Calculated properties

According to GGA-PBEsol, Ru_2 supported on bare W2N(001) with the tetragonal β-Mo2N structure (lowest total energy among the structures sampled, no cluster-surface reaction) (remark: the same calculation in r2SCAN+rVV10 missed its lab check; rests on an intact structure that is metastable against reacting with the surface; the surface is metastable, as it has a lower form) has an island binding energy per atom with respect to well-separated adatoms (> 0 if bound) of -0.14 eV, a dissociation energy for loss of one atom as an isolated adatom of -0.29 eV, an energy per atom relative to the bulk metal of 1.30 eV and an Eb/n relative to isolated gas-phase atoms (positive = bound) of 6.47 eV.

According to r²SCAN ΔSCF on r²SCAN+rVV10 geometries, a C atom (in C6H16HfN2; bonded to 3 H and C; one of 2 alike) of the adsorbed product of the step O-H* + O-Hf(NEtMe)3* → (O)2Hf(NEtMe)2* + HNEtMe (earlier: Hf(NEtMe)4 binds at O-H and loses NEtMe as HNEtMe) on hydroxylated m-HfO2(001) at a bridging OH coverage of 7.6 nm⁻² (adsorption density 0.95 nm⁻²) (remark: not checked against measurements; the product may have lower forms) has a C 1s photoelectron peak shift on the binding-energy scale, taking C bonded to 3 H and one C in vapor-phase TEMAH as zero of -0.59 eV, an initial-state part of the C 1s shift (relative to C bonded to 3 H and C in gaseous Hf(NEtMe)4) of 0.33 eV and a final-state (screening) part of the C 1s shift (relative to C bonded to 3 H and C in gaseous Hf(NEtMe)4) of -0.92 eV.

According to PBEsol on HSE06 geometries, a regular Si-Si bond with added H and OH (charge 0; 0.6 Å into the Si from the interface; nearest its centre are Si at 0.7 Å, O at 1.3 Å and O at 1.4 Å) in a stack of SiO2-covered Si(001) (model #2) (remark: atoms' shifts narrowly missed their lab check; one small model of the interface) has a defect-induced chemical shift of the silicon 2p binding energy (initial state, one atom, higher-valued of 2 environments at 4.1 Å from the defect centre) of 0.26 eV, an initial-state O 1s binding energy shift due to the defect, for a single atom 4.2 Å from the defect centre of 0.05 eV, an initial-state O 1s binding energy shift due to the defect, for a single atom 4.4 Å from the defect centre of -0.23 eV, a defect-induced Si 2p BE shift without final-state effects (mean of 2 atoms 4.7 Å from the defect center, lower signed value of the 2 site types there) of -0.13 eV, a defect-induced chemical shift of the silicon 2p binding energy (initial state, one atom, higher-valued of 2 environments at 4.7 Å from the defect centre) of 0.20 eV and an initial-state O 1s binding energy shift due to the defect, for a single atom 4.8 Å from the defect centre of -0.07 eV.

At the HISS level, O at an interstitial site in amorphous In-Ga-Zn oxide (In:Ga:Zn = 3:1:1 at. ratio) (at a site where it rests at charge 0 as a peroxide ion, with O bonded to Zn at 1.96 Å, In at 2.22 Å, In at 2.26 Å, and O bonded to Ga at 2.03 Å, Zn at 2.05 Å, In at 2.59 Å) (remark: a learned potential made the glass; not checked against measurements, and a related check on crystals missed; one site in one model) shows a transition level (-2/0) below Ec of 1.32 eV and a transition level (-2/0) above Ev of 1.80 eV.

According to rev-vdW-DF2, decomposition of adsorbed Rh(CH2CHCH2)3 to adsorbed Rh(CH2CHCH2)2 and adsorbed CH2CHCH2 on the Rh(111) surface (remark: this method puts whole depositions too far uphill) has a ΔE_rxn (species adsorbed separately) of -2.51 eV.

At the HISS level, a N2 molecule at an interstitial site in amorphous InGaZnO with an In:Ga:Zn ratio of 3:1:2 (void-adjacent sites (mean), Fermi energy at the CB minimum, w.r.t. N2 gas) (remark: a learned potential made the glass; not checked against measurements; without dispersion) shows a ΔEf (charge 0) of 1.26 eV.

At the rev-vdW-DF2 level, the CH3N(CH2)CH2CN(CH)CH3 adsorbate on the Al/Co-terminated CoAl(110) facet shows a net atoms-in-molecules (AIM) charge of the adsorbate of -0.98 e, a work function change upon adsorption at one adsorbate per 0.91 nm² of -1.80 eV and a highest harmonic wavenumber of the adsorbate of 3053 1/cm.

At the r²SCAN+rVV10 level, a free-standing ZrO2 slab (parent phase: polar orthorhombic Pca21, orientation: (010), cation layers: 6) (top and bottom surfaces each with 1 adsorbed HCl per 27 Å² cell, polar direction c) (remark: not checked against measurements) shows an effective coordination number in cation layer 1 from the surface, averaged over both faces of 6.3, an effective coordination number in cation layer 2 from the surface, averaged over both faces of 6.8 and an effective coordination number in cation layer 3 from the surface, averaged over both faces of 6.8.

At the harmonic transition-state theory on RPBE//rev-vdW-DF2 level, the reaction SiFI* → SiF* + I* on Ni/Si-terminated NiSi(111) (remark: the saddle has no imaginary mode on a rigid slab; the surface itself rearranges; the saddle is mainly another motion than the bond's breaking) shows a 300 °C reverse rate constant per site at unit coverages, log10(k/s⁻¹) of 3.9.

According to r²SCAN + Landauer transport, the bcc Mo Σ3 (111)[1-10] symmetric tilt GB with F at the boundary (interstitial, 5.82 solute atoms/nm²) (remark: this method missed its lab check on pure metals' clean boundaries; may not be converged) has an added area-specific resistance vs. the undoped boundary of 0.197 fΩ m², a resistance-area product of 0.982 fΩ m², a R̄ of 54.3 % and a ballistic Landauer conductance per unit area of 0.5530 ×10¹⁵ S/m².

At the collision-limit rate theory on PW6B95-D3(BJ)//ωB97X-D3(BJ) level, the gas-phase reaction between SiH2I2 and CH3 yielding SiH2I and CH3I by abstraction (remark: no saddle was found, and the real rate may be far lower; a second search found a slower path, over a saddle) shows a log10 of an upper limit on the rate constant (cm³ molecule⁻¹ s⁻¹) at 100 °C in the high-pressure limit of -17.4, a log10 of an upper limit on the rate constant (cm³ molecule⁻¹ s⁻¹) at 200 °C in the high-pressure limit of -15.6, a log10 of an upper limit on the rate constant (cm³ molecule⁻¹ s⁻¹) at 300 °C in the high-pressure limit of -14.4 and a log10 of an upper limit on the rate constant (cm³ molecule⁻¹ s⁻¹) at 400 °C in the high-pressure limit of -13.5.

At the CCSD(T)//ωB97X-D3(BJ) level, the gas-phase electron-impact dissociative ionization e + WOCl4 → WCl4⁺ + O + 2e (remark: not checked against measurements; some of this molecule's thresholds have a large triples correction) shows a 0 K thermochemical threshold energy of 14.32 eV.

At the r²SCAN level, β-phase Ga2O3 (C2/m) at a doping level of 3.2×10²¹ cm⁻³ (Si substituting for 8.33% of the Ga atoms) (periodic array of neutral dopants, site beside 4 O, at the undoped r2SCAN lattice) (remark: not checked against measurements) shows a difference in Fermi level depth in the conduction band (with SOC minus without, undoped host, rigid bands, equal electron count) of 0.000 eV.

At the ωB97X-D3(BJ) level, gaseous SnMe3(dmp) (name: (3-dimethylaminopropyl)trimethyltin) shows a length of the shortest bond between central Sn and ligand C of 2.137 angstrom, a longest Sn–C distance from the central atom to a ligand of 2.152 angstrom, a Sn–N interatomic distance of 3.104 angstrom, a smallest C–Sn–C bond angle of 103 deg, a widest angle at tin between two Sn–C bonds of 115 deg and a minimum bond angle θ(C–Sn–N) of 70 deg.

According to PBE0-D3(BJ)//ωB97X-D3(BJ), the gas-phase dissociative ionization e⁻ + HfCl3(OCH2CF3) → HfCl3 + OCH2CF3⁺ (rearranged) + 2 e⁻ (remark: not checked against measurements) has a 0 K thermochemical threshold energy of 13.15 eV.

According to PBEsol + Boltzmann transport with a constant mean free path, LiTl (Pm-3m) (r2SCAN structure) (remark: the same calculation in r2SCAN missed its lab check) has a nH(295 K) from the magnitude of the mean Hall coefficient of 44.9 ×10²² cm⁻³ and a Hall mobility per nm of mean free path at 295 K of 0.162 cm2/V·s.

At the B2GP-PLYP-D3(BJ)//ωB97X-D3(BJ) level, gaseous GeH3(OMe) (name: methoxygermane) (remark: not checked against measurements; the ion is at best metastable) shows an adiabatic electron affinity of -0.76 eV and an anion vertical detachment energy of 1.05 eV.

According to r²SCAN, beryllium replacing gallium neighboring the hydrogen interstitial in β-gallium sesquioxide (charge 0, at a 4-fold site of Ga, Cs symmetry, atom: the defect's H, with 1 O as neighbours) has a highest local vibrational mode (LVM) frequency with only this atom allowed to move of 3566 1/cm, a second-highest vibrational wavenumber from the single-atom partial Hessian (all other atoms frozen) of 900 1/cm and a lowest principal Einstein frequency of the atom with the rest of the lattice held fixed of 607 1/cm.

According to RPBE//rev-vdW-DF2, the reaction TiCl* → Ti* + Cl* on Si-terminated TiSi(210) (axes b < c < a) (remark: this method puts whole depositions too far uphill) has a ΔE_rxn (species adsorbed separately) of 1.05 eV.

According to r²SCAN, N at the coincidence interface of Mo(110) with Ti-terminated TiN(111) (most stable site, one solute atom per 0.98 nm², matched at 14:13 surface cells, rotated by 0.8°, TiN strained by 0.2% and -2.7%) (remark: an idealized interface, with no sites tried inside the TiN) has a shortest N-Mo distance from the solute of 2.02 angstrom, a shortest N-Ti distance from the solute of 2.02 angstrom, a N solute charge from Bader analysis of -1.70 e and a nitrogen solute atomic volume from Voronoi analysis of 9.1 Å^3.

At the harmonic transition-state theory on r²SCAN+rVV10//rev-vdW-DF2 level, CHCH(O)CHC* + O* -> CCHCH(C)O* + OH* on Ru (0001) (remark: the same calculation in rev-vdW-DF2 missed its lab check on barriers) shows a log10(kf/s⁻¹) at 200 °C, per site at unit coverages of -3.6, a log10(kf/s⁻¹) at 300 °C, per site at unit coverages of -0.6, a log10(kf/s⁻¹) at 400 °C, per site at unit coverages of 1.5 and a 300 °C reverse rate constant per site at unit coverages, log10(k/s⁻¹) of 3.0.

At the PBEsol (partly with r²SCAN force constants) + T-matrix and Boltzmann transport level, chlorine replacing oxygen in bixbyite diindium trioxide (charge +1, defect conc. 1E20 cm-3, w/o free-carrier scattering) (remark: the same calculation in r2SCAN missed its lab check on dopants that give free carriers) shows a mean phonon-defect scattering rate at 0.5 THz (mass perturbation only) of 0.00048 ns⁻¹, a mean phonon-defect scattering rate at 1 THz (mass perturbation only) of 0.0075 ns⁻¹, a mean phonon-defect scattering rate at 1.5 THz (mass perturbation only) of 0.038 ns⁻¹, a mean phonon-defect scattering rate at 2 THz (mass perturbation only) of 0.13 ns⁻¹, a mean phonon-defect scattering rate at 3 THz (mass perturbation only) of 0.43 ns⁻¹ and a mean phonon-defect scattering rate at 4 THz (mass perturbation only) of 0.59 ns⁻¹.

According to HSE, Sn on Te's site in free-standing monolayer 2H-MoTe2 (remark: the defect holds the carrier little better than the perfect sheet does; such values missed their lab check) has a double acceptor level (-2/-1) above Ev of 1.64 eV, a double acceptor level (-2/-1) below Ec of -0.07 eV and an ε(-1/-2) vs. vacuum of -3.58 eV.

At the r²SCAN level, a silicon-site vacancy neighboring a silicon-site vacancy in zinc blende Si0.5Ge0.5 (F-43m, no. 216) (atomically ordered alloy, net magnetization 1 μB/cell (q = +1), 0 μB/cell (q = 0)) (remark: the same atoms are lower as another defect; it has rearranged away from the named sites; the spin is unsure; may be a broken-symmetry spin state; one charge would lose its carrier to a band) shows a ΔQ (+1/0) of 1.58 amu^½ Å and a largest atom displacement on changing charge state, +1/0 of 0.10 angstrom.